Computed values

α-quartz BeF2 [P3121], (0001) surface, 10.6 Å film by r2SCAN → calculated minimum direct energy gap 7.980 eV
WMo2 intermetallic [C2/m, monoclinic], Pb_Mo defect (next to 4 Mo and 4 W), with 4.17% lead by r2SCAN → average DOS within approximately ±0.4 eV of the Fermi level 0.497 states/eV per atom
ZrHfPbBaO6 [Pmmm, orthorhombic] by PBEsol → formation energy -3.01 eV atom⁻¹
In2GaSe3 [P1] by LDA → hole effective mass (harmonic mean over directions) 0.121 m_e
Zr4PtPd3Si4 (zirconium platinum palladium silicide) [Pm, monoclinic], vanadium-for-zirconium substitution (site 2 of 4), substituted fraction x = 1/8 by PBE (remark: doubtful: the moment doesn't fit the electron count, so bands are partly filled on this k-mesh) → cell spin magnetic moment 0.772 Bohr magnetons, maximum spin magnetic moment on a single atom 0.885 Bohr magnetons
ordered Zr0.5Ti0.5O2 [Pmc2_1, orthorhombic] by PBEsol → a-axis length 3.854 Å, cell length b 9.362 Å, length of lattice vector c 6.125 Å
InAl2AsSb2 [I-4m2] by SCAN → calculated largest gap near EF 0.650 eV, calculated electronic gap between occupied and empty levels 0.650 eV
WC-type NbN [P-6m2], Hf substituting for Nb, 1 in 18 by PET-OMat-S (machine-learned potential) → substitution energy E_sub -0.89 eV
Sr2AgAuBi2 intermetallic [P-6m2, hexagonal], (11-20) surface plane, 7.4 Å thick layer by PET-OMAD-S (machine-learned potential) → surface energy 0.69 J m-2
LiBC5 [Amm2], (010) surface, 11.5 Å film by PBEsol (remark: doubtful: it includes the strain energy of another functional's geometry) → surface energy 3.39 J m-2
orthorhombic perovskite ZrSrO3(100) surface [Pnma, orthorhombic], 8.7 Å thick layer by PBEsol → ionisation energy 5.91 eV
CoNiAl2 intermetallic [P2_1, monoclinic], (001) surface plane, 18.3 Å thick layer by r2SCAN → calculated bandgap 0.00 eV